MACE-MPA-0 (machine-learned potential) gives LiInO in P4/mmm, no. 123 (+0.5% equibiaxial strain in (001)) a lowest ω_opt(Γ) (< 0 if imaginary) of 82.29 1/cm. DFT-PBEsol predicts that an isolated sheet of CuTe2I has a lowest ω_opt(Γ) (< 0 if imaginary) of 35.29 1/cm. DFT-PBEsol gives hexagonal-diamond Ge in P63/mmc a lowest ω_opt(Γ) (< 0 if imaginary) of 59.58 1/cm. optB88-vdW gives HfSn3S7Se in Pm a lowest ω_opt(Γ) (< 0 if imaginary) of 14.51 1/cm. DFT-PBE gives silver tetrachloroaluminate in P-42c, no. 112 a lowest ω_opt(Γ) (< 0 if imaginary) of 16.39 1/cm. DFT-PBEsol gives an isolated sheet of MoWSe4 (uniaxial strain of -0.75% in the sheet plane, transverse to the shortest primitive vector) a lowest ω_opt(Γ) (< 0 if imaginary) of 104.1 1/cm. DFT-PBE predicts that orthorhombic barium fluoride in Pnma, no. 62 has a lowest ω_opt(Γ) (< 0 if imaginary) of 31.00 1/cm. AM05 gives ZrSrN2 in R-3m, no. 166 a lowest ω_opt(Γ) (< 0 if imaginary) of 90.74 1/cm. DFT-r2SCAN gives AlInO3 in R3c, no. 161 a lowest ω_opt(Γ) (< 0 if imaginary) of 151.0 1/cm. DFT (LDA) predicts that rock salt niobium(IV) carbide in Fm-3m, no. 225 (-1.6% equibiaxial strain in (001)) has a lowest ω_opt(Γ) (< 0 if imaginary) of 526.9 1/cm. PET-OMat-S (machine-learned potential) gives HfPbNSb in P3m1, no. 156 a lowest ω_opt(Γ) (< 0 if imaginary) of 17.67 1/cm. DFT-PBEsol predicts that cubic tricesium hexafluoroaluminate in Fm-3m, no. 225 (ε_[110] = -1%, uniaxial) has a lowest ω_opt(Γ) (< 0 if imaginary) of -49.08 1/cm, an ε∞ (isotropic average) of 2.334 and a directionally averaged long-wavelength refractive index of 1.528. PET-MAD-S 1.6 (machine-learned potential) gives V2Mg4O9 in P-3c1, no. 165 a lowest ω_opt(Γ) (< 0 if imaginary) of 92.03 1/cm. SevenNet-0 (machine-learned potential) predicts that ZrHfGe2O8 in P-4m2, no. 115 has a lowest ω_opt(Γ) (< 0 if imaginary) of -140.2 1/cm. DFT-PBEsol gives Sn3SiO8 in P2, no. 3 a lowest ω_opt(Γ) (< 0 if imaginary) of 140.9 1/cm, an ε∞ (isotropic average) of 4.500 and a directionally averaged long-wavelength refractive index of 2.121. DFT-PBE predicts that In3As2Sb in P3m1, no. 156 has a lowest ω_opt(Γ) (< 0 if imaginary) of 36.24 1/cm. DFT-r2SCAN predicts that AlGa2PAs2 in P3m1, no. 156 has a lowest ω_opt(Γ) (< 0 if imaginary) of 60.76 1/cm, an ε∞ (isotropic average) of 9.736 and a directionally averaged long-wavelength refractive index of 3.120. DFT-PBE predicts that marcasite iron disulphide (+3% equibiaxial strain in (001)) has a lowest ω_opt(Γ) (< 0 if imaginary) of 192.6 1/cm. PET-MAD-S 1.6 (machine-learned potential) predicts that RuOsAs4 in P2/m, no. 10 (ε_[001] = +0.75%, uniaxial) has a lowest ω_opt(Γ) (< 0 if imaginary) of 131.4 1/cm. CHGNet 0.3.0+D3(BJ) (machine-learned potential) gives hafnium dioxide in P42/nmc, no. 137 ((110) in-plane biaxial strain of +2%, no out-of-plane cell relaxation) a lowest ω_opt(Γ) (< 0 if imaginary) of -120.5 1/cm. DFT-PBEsol gives Ga3AlN4 in P3m1 (+2% biaxial strain in the (0001) plane) a lowest ω_opt(Γ) (< 0 if imaginary) of 108.5 1/cm. PET-OMat-S (machine-learned potential) gives Mo3Sn2Ge5 in I-4m2, no. 119 a lowest ω_opt(Γ) (< 0 if imaginary) of -112.8 1/cm. PET-OMat-S (machine-learned potential) predicts that an isolated sheet of cobalt dibromide has a lowest ω_opt(Γ) (< 0 if imaginary) of 87.55 1/cm. CHGNet 0.3.0 (machine-learned potential) gives CuPt-ordered AlGaAs2 in R3m, no. 160 a lowest ω_opt(Γ) (< 0 if imaginary) of 31.64 1/cm.